SiO₂-covered Si(111), Si atom (bonded to 1 O at 1.67 Å and 3 Si at 2.32 to 2.38 Å; 5.4 Å from the defect's centre; 0.8 Å into the Si from the interface) at interstitial H (charge +1; 1.2 Å into the amorphous SiO2 from the interface) in a stack
functional: HSE06 ΔSCF
remark: atoms' shifts narrowly missed their lab check; one small model of the interface; a lower structure may be missing; the frozen core made Si's shifts 12% too large in test molecules
ΔBE(Si 2p) vs. the interior mean of defect-free Si: 1.31 eV